Calculated properties

DD-PBE0 run on F on O's site in amorphous In-Zn oxide (In:Zn = 2:1), mean over sites (remark: a learned potential made the glass; not checked against measurements; the sites that gave a value needn't be typical) finished: O vacancy filling energy relative to ½F₂ (q = 0 empty, q = +1 filled, E_F at the CBM, negative if exothermic) = -4.42 eV
DD-r2SCAN run on A-type lanthanum oxide, Mn at the La position, μ_tot(q = +1) = 3 μB, μ_tot(q = 0) = 4 μB, q = +1 in a metastable atomic configuration (remark: one charge is never the lowest (negative U); may be a broken-symmetry spin state; the host also self-traps holes; such barriers missed their lab check, and real ones can be far lower) finished: activation barrier for capture of a hole at charge 0, Marcus model = 0.00 eV
DFT (r2SCAN) run on monoclinic ZrO2 (P21/c), interstitial Pt finished: Bader charge of the Pt atom in charge state +3 = 1.03 e, Bader charge of the Pt atom in charge state +2 = 0.75 e, Bader charge of the Pt atom in charge state 0 = -0.04 e
DFT (r2SCAN) run on am-InGaZnO₄, H atom (neighbours Zn at 1.67 Å (which has 4 O), In at 1.91 Å (5 O); nearest O at 2.31 and 2.31 Å) with the most spin in its sphere at interstitial H (charge 0; as H on metal; nearest metals Zn at 1.7 Å, In at 1.9 Å, Ga at 2.8 Å, Zn at 2.8 Å and In at 2.9 Å) (remark: a learned potential made the glass; the structure isn't a minimum in HSE06; this form is never the stable one in HSE06) finished: isotropic hyperfine coupling a_iso(¹H) = 595 MHz, ¹H A-tensor principal value (smallest by absolute value) = 593 MHz, principal ¹H hyperfine coupling constant of intermediate magnitude = 594 MHz, ¹H hyperfine interaction along the principal axis of strongest coupling = 598 MHz
DFT (r2SCAN) run on In-Ga-Zn oxide (amorphous, 4:1:1 metal atomic ratio), O atom (bonded to 2 In and 1 Ga; to 3 In and 1 Ga without the defect; 2.18 Å from the defect) at an O vacancy holding one H (charge +1; as H on metal; the missing O was bonded to 2 In, 1 Ga and 1 Zn; nearest metals In at 2.1 Å, Ga at 2.1 Å, In at 2.2 Å, Zn at 2.4 Å and Zn at 3.4 Å) (remark: such values missed their lab check; a learned potential made the glass) finished: ¹⁷O quadrupolar coupling constant C_Q = 4.53 MHz, asymmetry η_Q of the quadrupole coupling tensor = 0.43
PBE0-D3(BJ) run on gas-phase reaction GeH3(SiH3) → GeH2(SiH3) + H finished: bond dissociation enthalpy at 298 K = 329.9 kJ mol⁻¹, ΔS(298 K, 1 bar) for the reaction = 127 J/(mol K)
r2SCAN-D4//ωB97X-D3(BJ) run on the gas-phase dissociative ionization e⁻ + MoO2S → MoOS + O⁺ + 2 e⁻ (remark: not checked against measurements) finished: reaction threshold energy from thermochemistry at 0 K = 19.71 eV
rev-vdW-DF2 run on single platinum atom on the ruthenium (0001) surface covered by a full monolayer of hydrogen at fcc hollow sites (remark: the same calculation in r2SCAN+rVV10 missed its lab check on barriers; the adatom is metastable, as it's lower once it enters or rearranges the surface) finished: lowest-barrier direction's hop activation energy = 0.000 eV